First-principles data

Compound & Space group & System & Theory & Remark & Result \\
\hline
BaIr$_{2}$B$_{2}$ & I4/mmm, tetragonal & r2SCAN lattice parameters and atomic positions & DFT-r2SCAN & - & ρ₀λ product along a (constant mean free path approximation) 23.1 ×10⁻¹⁶ Ω m²; resistivity–mean free path product for transport along c, constant-λ approximation 42.5 ×10⁻¹⁶ Ω m²; ρ$_{0λ}$ from the directionally averaged conductivity in the constant-mean-free-path approximation 27.3 ×10⁻¹⁶ Ω m² \\
MgO & - & Ce$_{Mg}$, charge +2, defect conc. 1E20 cm-3, w/o free-carrier scattering & HSE06 (partly with r2SCAN force constants) + T-matrix and Boltzmann transport & the same calculation in r2SCAN missed its lab check on dopants that give free carriers & average defect scattering rate of 2 THz phonons from mass contrast alone 3.9 ns⁻¹; average defect scattering rate of 3 THz phonons from mass contrast alone 71 ns⁻¹; average defect scattering rate of 4 THz phonons from mass contrast alone 440 ns⁻¹; average defect scattering rate of 6 THz phonons from mass contrast alone 58 ns⁻¹; average defect scattering rate of 8 THz phonons from mass contrast alone 28 ns⁻¹; average defect scattering rate of 12 THz phonons from mass contrast alone 22 ns⁻¹ \\
atomic iodine adsorbed as a layer on Co/Si-terminated CoSi(100) & - & surface cell area 1.17 nm² & rev-vdW-DF2 & not checked against measurements; at best metastable in rev-vdW-DF2 & average formation energy per adsorbate with respect to I2 gas, 7.7 adsorbates/nm² -1.15 eV \\
H-covered 4H-SiC(0001) surface with steps one bilayer high & - & reaction SiH3(g) + H* → SiH4(g) (abstraction by a radical) at a surface C atom at a step's edge, 2.62 nm² surface cell & RPBE//r2SCAN+rVV10 & r2SCAN+rVV10 missed its lab check on barriers; a barrierless path may exist & activation barrier relative to the adsorbed state 0.76 eV; apparent barrier referenced to separated reactants 0.84 eV; reverse reaction barrier relative to the adsorbed product state 0.35 eV; maximum uphill energy along the full pathway through desorption, from any state to any later one 0.84 eV \\
bare Ru(0001) slab & - & methoxo(methyl)bis(methylcyclopentadienyl)hafnium adsorbed on a full inhibitor layer of bis(dimethylamino)dimethylsilane (bound by SiMe2(NMe2)2 → SiC6H17N2* + ½ H2; 1.9 per nm²), less one molecule per cell,, 1.57 nm² supercell & rev-vdW-DF2//r2SCAN+rVV10 & not checked against measurements & molecular E$_{ads}$, negative for exothermic adsorption -1.14 eV \\
Os & P63/mmc & free-standing 2.38 nm thick (0001) film, 11 atomic layers, 300 K, current along [11-20] & PBEsol on rescaled r2SCAN geometries & not checked against measurements & ballistic conductance per unit width at E − E$_{F}$ = -0.2 eV 39.0 G₀/nm; ballistic conductance per unit width at E − E$_{F}$ = -0.1 eV 38.7 G₀/nm; ballistic conductance per unit width at E − E$_{F}$ = +0.1 eV 38.9 G₀/nm; ballistic conductance per unit width at E − E$_{F}$ = +0.2 eV 39.1 G₀/nm \\
Mo & Im$\bar{3}$m, cubic & vacancy-mediated migration of silver, substituting for Mo, as a complex with a vacant Mo site & DFT-r2SCAN & not checked against measurements & migration barrier in all three dimensions 1.40 eV; energy of the highest solute–vacancy exchange transition state above the lowest-energy solute–vacancy pair 0.62 eV; solute–vacancy binding energy (positive = attractive) 0.56 eV \\
Zr3Cu2Zn & Fd-3m & r2SCAN structure & r2SCAN + spin-orbit coupling + Boltzmann transport with a constant mean free path & not checked against measurements & transverse Lorentz-force magnetoresistance Δρ/ρ (mean over three axes, B × MFP = 100 T nm) 5.5 %; transverse Lorentz-force magnetoresistance Δρ/ρ (mean over three axes, B × MFP = 1000 T nm) 100 %; ordinary (orbital) longitudinal magnetoresistance averaged over three axes at a field–mean-free-path product of 100 T nm 2.4 %; ordinary (orbital) longitudinal magnetoresistance averaged over three axes at a field–mean-free-path product of 1000 T nm 24 % \\
Rh & Fm$\bar{3}$m, cubic & open step edge parallel to [11$\bar{2}$] between (111) terraces, single-layer height, without reconstruction & RPBE on rescaled PBEsol geometries & not checked against measurements; not resolved from the numerical error & inverse-square step repulsion constant A (A/w² contribution to the step energy per length at separation w) 287 meV Å \\
F atom transfer from adsorbed TiF$_{2}$ to the Si-terminated C54-TiSi$_{2}$(111) surface, leaving TiF* & - & - & optB88-vdW//rev-vdW-DF2 & the same calculation in rev-vdW-DF2 missed its lab check & activation barrier relative to the adsorbed reactant 0.35 eV \\
gas-phase dissociation InMe(dmp) → InMe + dmp & - & dmp: 3-dimethylaminopropyl & B2GP-PLYP-D3(BJ)//ωB97X-D3(BJ) & not checked against measurements & BDE(0 K) 1.52 eV \\
a-GaZnO (Ga:Zn = 1:2) & - & O atom (neighbours Ga at 1.81 Å (which has 4 O), Zn at 1.91 Å (4 O), Zn at 1.94 Å (4 O); 3.72 Å from the defect) at an O vacancy holding one H (charge +1; as H on metal; the missing O was bonded to 2 Ga and 1 Zn; nearest metals Ga at 1.7 Å, Zn at 2.9 Å, Ga at 3.0 Å, Zn at 3.4 Å and Zn at 3.4 Å) & DFT-r2SCAN & such values missed their lab check; a learned potential made the glass & ¹⁷O NMR quadrupolar coupling parameter C_Q 5.98 MHz; asymmetry parameter of the nuclear quadrupole interaction 0.23 \\
decomposition of adsorbed Al(acac)Cl into adsorbed AlCl and adsorbed acetylacetonate on IrAl(110) with Al/Ir termination & - & acac: acetylacetonate & r2SCAN+rVV10//rev-vdW-DF2 & the same calculation in rev-vdW-DF2 missed its lab check; DFT didn't follow the whole path & activation barrier relative to the adsorbed reactant 1.57 eV \\
gaseous ZrCl4 & - & 10 Pa in N$_{2}$ diluent (100 Pa) & unimolecular rate theory on CCSD(T)//PBE0-D3(BJ) & the same calculation in ωB97M-V missed its lab check on main-group rates & log10 of an upper bound on the total one-step unimolecular decomposition rate in s⁻¹ at 100 °C -48.4; log10 of an upper bound on the total one-step unimolecular decomposition rate in s⁻¹ at 200 °C -34.6; log10 of an upper bound on the total one-step unimolecular decomposition rate in s⁻¹ at 300 °C -25.7; log10 of an upper bound on the total one-step unimolecular decomposition rate in s⁻¹ at 400 °C -19.7 \\
m-HfO$_{2}$ & - & nearest-neighbor W$_{Hf}$–V$_{O}$ pair, most favourable atomic arrangement for each defect charge & DFT-r2SCAN & not checked against measurements & relaxation volume ΔV$_{rel}$ of the +1 charge state, Fermi energy at the valence band edge -5.4 Å³; V$_{rel}$ (q = +1, E$_{F}$ = CBM) -4.5 Å³ \\
bare Cu(111) slab & - & bis(ethylcyclopentadienyl)ruthenium adsorbed on a full inhibitor layer of CF3COOH (bound by CF3COOH → C2O2F3* + ½ H2; 6.1 per nm²), 1.48 nm² supercell & transition-state theory on r2SCAN+rVV10 & not checked against measurements; the adsorbed precursor is ionized, so this holds only at about one per cell; with estimated vibrations & Arrhenius E$_{a}$ for molecular desorption at 250 °C 0.81 eV; base-10 logarithm of the Arrhenius A factor for non-dissociative desorption in s⁻¹ at 250 °C 18.2; 150 °C rate constant for desorption as the intact molecule, as log10(k/s⁻¹) 8.6; 250 °C rate constant for desorption as the intact molecule, as log10(k/s⁻¹) 10.5; 350 °C rate constant for desorption as the intact molecule, as log10(k/s⁻¹) 11.7 \\
amorphous In-Zn oxide (In:Zn = 1:2) & - & In atom (bonded to 6 O; 2.79 Å from the defect) at interstitial H (charge +1; as a hydroxyl; nearest metals Zn at 2.4 Å, Zn at 2.6 Å, Zn at 2.6 Å, In at 2.7 Å and Zn at 2.8 Å) & LAK on r2SCAN geometries & such values missed their lab check, which had only other elements; a learned potential made the glass & ¹¹⁵In NQCC (C_Q) -302 MHz \\
alpha-quartz SiO$_{2}$ & - & Pt$_{i}$, minimum-energy geometry along the jump path & DFT-r2SCAN & a rival form or path lies close; not checked against measurements & lowest eigenvalue of the elastic dipole tensor in charge state 0 (positive for lattice expansion) 2.2 eV; P$_{2}$ (q = 0), elastic dipole tensor eigenvalue with P$_{1}$ ≤ P$_{2}$ ≤ P$_{3}$ (positive for expansion) 3.1 eV; P$_{1}$ in the 0 charge state (elastic dipole principal values ordered P$_{1}$ ≥ P$_{2}$ ≥ P$_{3}$, positive for dilatation of the crystal) 12.1 eV \\
Si$_{2}$CN$_{4}$ & Aea2, orthorhombic & Gd$_{Si}$ & DD-RSH-CAM & this method missed its lab check; 4f levels left out & trap level E$_{t}$ − E$_{v}$ (0/−1) 1.79 eV; trap depth E$_{c}$ − E$_{t}$ (0/−1) 5.68 eV \\
ZrTi$_{2}$H$_{4}$ & Fd$\bar{3}$m, cubic & r2SCAN lattice parameters and atomic positions & HSE06 + Boltzmann transport with a constant relaxation time & the same calculation in r2SCAN missed its lab check on Hall coefficients for a constant mean free path; its Fermi surface is small, so slight doping could change this greatly; this method found a gap on its coarse mesh, which may be false & ordinary R$_{H}$ at 295 K (low-field limit, negative if electron-like) -295 ×10⁻¹⁰ m³/C \\
adsorbed iridium cluster of 3 atoms on clean ZrN(100) & - & most stable of the structures adsorbed flat & r2SCAN+rVV10 & - & smallest Ir-Ir separation within the cluster 2.65 Å; minimum distance to surface N atoms 1.99 Å; Σq_Bader over the cluster atoms -1.98 e; sum of the Hirshfeld spin moments of the cluster atoms 0.8 μ_B; cluster adhesion energy referenced to the unrelaxed gas-phase cluster in its supported shape (positive means bound) 12.47 eV \\
amorphous SiBCN with 8% H (modelled as Si28B24N54C8H10) & - & reaction B-C + HF → B-F + H-C of one molecule with one B-C bond, at one 1.55 Å bond picked for a low transition state, with the attacked B bonded to 2 N and 1 C, and the leaving C to 3 B and 1 Si at angles of 93°, 99° and 105° to the bond & r2SCAN+rVV10 & barely checked against measurements; the glass is a bond-switching model; this glass's gap and easiest reactions may be those of defects; probably about 0.2 eV too low, to judge by coupled cluster on molecules & energy of the activated complex relative to the free gas and the bare glass 1.00 eV; activation energy relative to the molecule's lowest-energy state next to the bond 1.88 eV \\
V_O defect in the interface region of a-Al$_{2}$O$_{3}$ on a-SiO$_{2}$ & - & 2.1 Å into the amorphous Al$_{2}$O$_{3}$ from interface 2, site bonded to 3 Al, E$_{F}$ at the VBM of amorphous Al$_{2}$O$_{3}$, vs. O$_{2}$ molecules & DFT-r2SCAN & one site in one model; not checked against measurements & formation energy, charge state 0 5.86 eV; formation energy, charge state -1 10.10 eV; formation energy, charge state -2 14.45 eV \\
a-InZnO (In:Zn = 1:3) & - & mean spectrum of 8 random O atoms, pristine structure from quench run 4, 1 eV line broadening, absolute energy scale set by the measured peak of ZnO & LAK with a full core hole on r2SCAN geometries & not checked against measurements; a learned potential made the glass & oxygen K-shell absorption cross-section σ at the spectrum's only peak 1.03 Mb \\